orthorhombic strontium hafnium lead oxide Sr2HfPbO6 [Amm2]; GGA-PBEsol; calculated electronic band gap: 1.1 eV